Compound, Symmetry, Case, Functional, Result, experiment
C10H4Cl5NO2S, "P-1, #2", -, HSE06+D3(BJ), theoretical Eg^dir 3.342 eV, -
NiAs-type BaO, "P6_3/mmc, #194", biaxially strained by -1.6% in the (11-20) plane, GW (G₀W₀@PBEsol), theoretical Eg^dir 3.723 eV; median energy of optical excitations 9.129 eV, "unstrained BaO (NaCl type, Fm-3m): smallest direct gap = 3.98 eV (single crystal, 2 K, direct gap at X point)"